DFT results

Q: What does r²SCAN+rVV10 give for InMe3 adsorbed on α-cristobalite SiO2(101) with 4.9 single silanols per nm² (coverage 0.61 per nm², intact)?
A: The shortest bond from adsorbate In to surface O is 2.46 Å and the largest change in In-C bond length on adsorption is 0.020 Å.